vdW-DF-cx run on Sr3RuFe2O9 in P4/mmm (remark: doubtful: it includes the strain energy of another functional's geometry) finished: E_f = -2.35 eV/atom
DFT (PBEsol) run on CaLu3Se4 in Cmmm finished: E_f = -1.72 eV/atom
DFT (PBEsol) run on PtTiS4 in #164 (remark: doubtful: it includes the strain energy of another functional's geometry) finished: E_f = -0.96 eV/atom
MS2 run on AgRu in Pm-3m finished: E_f = 0.93 eV/atom
r2SCAN meta-GGA run on PbAl8 in #139 finished: E_f = 0.17 eV/atom
RPA@r2SCAN run on Ru4TiGe3 in #139 finished: E_f = -0.47 eV/atom
PET-OMat-S (machine-learned potential) run on TaRbBr3 in #194 finished: E_f = -1.02 eV/atom
DFT (PBEsol) run on Cd3HgS3Te in #160 finished: E_f = -0.45 eV/atom